{"compound": "Mn3 Si1", "space_group": "Pmmn, no. 59", "system": "(100) surface plane, 10.2 Å film", "method": "PET-OMat-S (machine-learned potential)", "surface formation energy [J/m2]": 1.83}